{"formula": "Mg2PbO4", "sg": "Fd-3m, cubic", "xc": "PBE", "remark": "doubtful", "calculated energy gap [eV]": 0.51}
{"formula": "Ga2NP (11-20) surface", "sg": "R3m, rhombohedral", "case": "7.0 Å film", "xc": "PBEsol", "calculated lowest direct bandgap [eV]": 1.056}
{"formula": "zinc-blende GaN", "sg": "F-43m", "case": "(110) surface, 11.1 Å film", "xc": "LDA", "remark": "doubtful: it includes the strain energy of another functional's geometry", "E_surf [J m-2]": 2.19}
{"formula": "ordered Ba0.5Ca0.5Si2", "sg": "P2/m, monoclinic", "case": "yttrium on the barium site (YBa), 1 in 4", "xc": "PBE", "lattice parameter a [Å]": 5.019, "lattice constant b [Å]": 3.981, "unit-cell parameter c [Å]": 6.896, "average distance from the dopant site to its 6 nearest neighbors [Å]": 3.083, "volumetric strain based on volume per atom [%]": -3.731}
{"formula": "Ni2AgTe4", "sg": "Fd-3m, cubic", "xc": "LAK", "density of states within about 0.4 eV of the Fermi energy [states/eV per atom]": 0.581}
{"formula": "D019 Mg3Al", "xc": "LDA", "mean atomic volume [A^3/atom]": 19.8}
{"formula": "HfTaNbC3", "sg": "I4mm, tetragonal", "xc": "PBEsol", "density of states within about 0.4 eV of the Fermi energy [states/eV per atom]": 0.312}
{"formula": "Ti3Sn2Sb2", "sg": "C2/m, monoclinic", "xc": "PET-OMat-S (machine-learned potential)", "mean atomic volume [A^3/atom]": 23.1}
{"formula": "Sn3GeSi2N8", "sg": "Pm, monoclinic", "case": "carbon on the nitrogen site (CN) (site 2 of 8), 12.5% C", "xc": "PBEsol", "remark": "doubtful", "net spin magnetization integrated over the cell [μ_B]": 0.111, "highest spin magnetic moment among all atomic sites [μ_B]": 0.056}
{"formula": "ordered Ta0.25Nb0.75P", "sg": "C2, monoclinic", "xc": "PBEsol", "E_mix (ref. NbP and TaP, both I41md) [meV/atom]": -1.226}
{"formula": "WMo3SeTe7", "sg": "P3m1, trigonal", "case": "neutral antisite tungsten on the tellurium sublattice (WTe) (site 5 of 7), 36-atom cell, from the pure elements", "xc": "PBEsol", "remark": "doubtful: it includes the strain energy of another functional's geometry", "energy of formation [eV]": 4.67}
{"formula": "FeCo2Pd3", "sg": "Cm, monoclinic", "xc": "r²SCAN", "remark": "doubtful: it includes the strain energy of another functional's geometry", "E_mix (ref. FeCo5 and FePd5, both Cm) [meV/atom]": 34.65}